r²SCAN run on interstitial H in amorphous Ga-Zn oxide (Ga:Zn = 1:1), charge -1, with H bonded to Ga at 1.57 Å, Zn at 1.97 Å, and 2.40 Å from the nearest O (remark: a learned potential made the glass; this method's wavenumbers just missed their lab check) finished: highest harmonic vibrational frequency of H = 1906 cm^-1, Bader charge on H = -0.43 e
PBE0-D3(BJ)//ωB97X-D3(BJ) run on gaseous ZrCl2, name: zirconium dichloride (remark: not checked against measurements) finished: ionization energy (adiabatic) = 7.22 eV, vertical electron affinity = 1.21 eV, adiabatic electron affinity = 1.27 eV, vertical detachment energy of the anion = 1.34 eV